DFT results

Li2Al2SiGe [P-4m2] by PBE0 (remark: doubtful: it includes the strain energy of another functional's geometry) => energy of mixing from LiAlGe and LiAlSi in the F-43m structure 0.101 meV/atom